First-principles data

We ran GFN1-xTB (tight binding) on GaAl2P3 [Cm] (+4.5% uniaxial strain along [001]) and found that its V/N is 22.4 Å³/atom.
We ran PBEsol on KLiTe₂ [P6₃/mmc] and found that its lowest zone-center optical phonon frequency (negative if imaginary) is -37.94 cm⁻¹.
We ran PBEsol on rocksalt LiI (under biaxial strain of -1% in the (001) plane) and found that its ρ is 4.385 g cm⁻³, its mean NN distance is 2.922 Å, its shortest Li–neighbor distance in the first coordination shell is 2.922 Å, its maximum first-shell bond length around lithium is 2.969 Å and its out-of-plane strain normal to (001) is 0.602 %. When unstrained LiI (B1, Fm-3m) is measured, the density is 4.06 g/cm³.
When AgBSi [P6₃/mmc] is calculated with PBEsol, the enthalpy of formation is 0.39 eV/atom.
When CdGeFe₂O₅ [P2₁/m] is calculated with r2SCAN, the net spin moment is 0.00 Bohr magnetons per atom.
When PdAu [R-3m] (under biaxial strain of +2.4% in the (0001) plane) is calculated with PBEsol, the length of lattice vector a is 2.885 Å, the c-axis length is 13.41 Å, the ρ is 15.64 g cm⁻³, the mean NN distance is 2.787 Å, the shortest Pd–neighbor distance in the first coordination shell is 2.787 Å and the maximum first-shell bond length around palladium is 2.885 Å.
We ran PBE on TiReSi [P-62m] (uniaxially strained by +3% along [0001], zero transverse strain) and found that its electronic density of states near the Fermi level (within about 0.2 eV) is 0.269 states/eV per atom, its E_strain is 12.56 meV per atom and its uniaxial stress (tension positive) is 8.913 GPa.
We ran GW (G0W0@PBE) on zincblende SnC and found that its calculated Eg is 1.05 eV.
We ran LDA on ScAl₂B₅As₈ [Cm] (remark: doubtful: it includes the strain energy of another functional's geometry) and found that its enthalpy of formation is 0.05 eV/atom.
We ran LDA on a freestanding sheet of Pt₂SeTe (lattice fixed to that of Pt₂STe) and found that its mean NN distance is 2.489 Å, its thickness between the outermost atoms is 4.076 Å and its average distance from the Se site to its 3 nearest neighbors is 2.413 Å.
We ran PBE on TaNbAsP [Imm2] (-2% biaxial strain in the (001) plane) and found that its electronic density of states near the Fermi level (within about 0.2 eV) is 0.165 states/eV per atom, its E_strain is 14.70 meV per atom and its mean biaxial stress (tension positive) is -6.974 GPa.
We ran r2SCAN on InCu3O2 [R-3m] and found that its electronic density of states near the Fermi level (within about 0.2 eV) is 0.055 states/eV per atom.